Simulation summary

With BEEF-vdW on rev-vdW-DF2 geometries, we obtain for an ordered monolayer of the thiol C11H24S (R-SH → RS* + ½ H2, R = undecyl) on bare Cu(111) (5.21 molecules per nm², 2 per cell) (remark: not checked against measurements; without the metal adatoms that real thiolates bind) a reaction energy per molecule relative to the uncoated surface and gas-phase molecules (negative = favorable) of -1.23 eV.